DFT results

harmonic transition-state theory on r2SCAN+rVV10//rev-vdW-DF2 run on the reaction CCHCHCHC* → CCHCCHC* + H* on Ru(0001) (remark: the same calculation in rev-vdW-DF2 missed its lab check on barriers) finished: log10 k_fwd (s⁻¹) at 200 °C = 2.3, log10 k_fwd (s⁻¹) at 300 °C = 4.2, log10 k_fwd (s⁻¹) at 400 °C = 5.6, base-10 logarithm of the per-site reverse rate constant in s⁻¹ at 300 °C and unit coverages = 7.7